{"formula": "an adlayer of AlF on Mo(321)", "case": "1.11 nm² cell", "xc": "optB88-vdW//rev-vdW-DF2", "remark": "not checked against measurements", "mean adsorption energy per adsorbate at 0.9 per nm² (negative values mean binding) [eV]": -2.96, "mean adsorption energy per adsorbate at 5.4 per nm² (negative values mean binding) [eV]": -3.10, "mean adsorption energy per adsorbate at 10.8 per nm² (negative values mean binding) [eV]": -2.99, "mean adsorption energy per adsorbate at 12.6 per nm² (negative values mean binding) [eV]": -2.90, "mean adsorption energy per adsorbate at 14.4 per nm² (negative values mean binding) [eV]": -2.80, "mean adsorption energy per adsorbate at 16.2 per nm² (negative values mean binding) [eV]": -2.74}
{"formula": "surface-bound N(CH₃)₃ on the (0001) facet of ruthenium", "case": "surface cell area 1.02 nm²", "xc": "rev-vdW-DF2", "remark": "at best metastable in rev-vdW-DF2", "mean adsorption energy per adsorbate at 3.9 per nm² (negative values mean binding) [eV]": -0.67}